When the reaction O-H* + PH3 → O-PH2* + H2 on a-SiO2 (4.1 OH/nm²) (1.45 nm² periodic slab model) is calculated with r2SCAN+rVV10 (remark: this method missed its lab check on barriers; one patch of a glass that a learned potential made; the slab has a lower form), the surface reaction barrier starting from the adsorbed state is 2.99 eV and the ΔETS (vs. separated reactants) is 2.51 eV.

We ran rev-vdW-DF2//r2SCAN+rVV10 on the reaction GeH3* → GeH2* + H* (decomposition of an adsorbed fragment; the group's H moves to a surface Si atom that is bonded to its site, and its Ge atom bonds to a surface Si atom that is bonded to its site) at neighbouring atoms of two dimers in one row (Si-GeH3 and Si-H) on otherwise adsorbate-free Si(001)-(2×1) (2.36 nm² simulation cell) (remark: r2SCAN+rVV10 missed its lab check on barriers; a state with two lone dangling bonds may have a lower, spin-polarized form; the path was followed in a higher electronic state) and found that its activation energy is 0.26 eV and its activation energy for the back reaction is 0.51 eV.

We ran rev-vdW-DF2//r2SCAN+rVV10 on the reaction PH2(tBu) → PH2* + tBu* (PH2(tBu) = (tert-butyl)phosphine) on bare (100)-oriented Si0.5Ge0.5 surface reconstructed into a p(2×2) pattern of tilted dimers (1.22 nm² periodic slab model) (remark: r2SCAN+rVV10 missed its lab check on barriers; a lower path may exist; one random arrangement of the alloy) and found that its surface reaction barrier starting from the adsorbed state is 2.45 eV and its ΔETS (vs. separated reactants) is 0.93 eV.